Computed values

According to PBEsol, cubic WPtSi (F-43m, #216) (remark: without LO-TO splitting) has a top zone-centre optical mode of 255 cm^-1.
According to MACE-MPA-0 (machine-learned potential), Ti2RuC (P63/mmc) (remark: without LO-TO splitting) has a top zone-centre optical mode of 520 cm^-1.